beta-silicon nitride [#176], Ge at the N position, net charge -1, at the N lattice position having 3 Si atoms 1.73 to 1.74 Å away
functional: r²SCAN
remark: such values missed their lab check
mean N 1s BE shift vs. defect-free bulk in the initial-state approximation (2 atoms 2.9 Å from the defect centre, lower-valued of 2 groups at this distance): -0.93 eV
average initial-state N 1s core-level shift (CLS, binding-energy scale) from pristine bulk for 2 atoms in the shell 2.9 Å from the defect center, higher in value of the shell's 2 environments: -0.70 eV
N 1s core-electron binding energy shift ΔCEBE referenced to defect-free bulk (initial-state model, mean of 2 atoms at a distance of 3.0 Å from the defect centre): -0.56 eV
N 1s core-electron binding energy shift ΔCEBE referenced to defect-free bulk (initial-state model, mean of 3 atoms at a distance of 3.2 Å from the defect centre): -0.42 eV
N 1s binding energy shift relative to defect-free bulk in the initial-state approximation (single atom 3.7 Å from the defect centre): -0.26 eV